Simulation summary

formula; space group; case; functional; density of electronic states g(E) within roughly 0.2 eV on either side of the Fermi level [states/eV per atom]
tetragonal CaMgCu(100) slab; P4/nmm; 16.9 Å film; DFT-PBEsol; 0.689